Calculated properties

Calculations on Mg3GeTe4 (I-42m, tetragonal) with r2SCAN+rVV10 and r2SCAN yield a Froehlich coupling parameter of the electron polaron of 0.986, an electron polaron binding energy Ep of 23 meV, an electron polaron effective mass of 0.60 m_e and a mean LO phonon frequency ωLO of 22 meV.

With r2SCAN, we obtain for cubic potassium zinc trifluoride a Froehlich coupling parameter of the electron polaron of 3.84, an electron polaron binding energy Ep of 182 meV, an electron polaron effective mass of 1.1 m_e, a Fröhlich polaron coupling constant for holes of 7.97 and a mean LO phonon frequency ωLO of 45 meV.

With r2SCAN+rVV10 and r2SCAN, we obtain for C2H3AgN4 (C2/c) a Froehlich coupling parameter of the electron polaron of 3.02, an electron polaron binding energy Ep of 59 meV, an electron polaron effective mass of 3.4 m_e, a Fröhlich polaron coupling constant for holes of 5.33, a binding energy of the hole polaron of 101 meV and a mean LO phonon frequency ωLO of 19 meV.

Calculations on MgSb2Se4 (C2/m, monoclinic) with r2SCAN+rVV10 and r2SCAN yield a Froehlich coupling parameter of the electron polaron of 0.823, an electron polaron binding energy Ep of 20 meV, an electron polaron effective mass of 0.29 m_e, a Fröhlich polaron coupling constant for holes of 1.41, a binding energy of the hole polaron of 35 meV and a hole effective mass including the polaron correction of 0.95 m_e.